Computed values

We ran DFT-LDA on a (010)-oriented surface of As2Ti (Pnnm) (16.4 Å film) (remark: doubtful: it includes the strain energy of another functional's geometry) and found that its surface energy is 1.3 J/m2. When CGeSn2 (P-4m2) is calculated with PW91, the calculated band gap is 0.0 eV.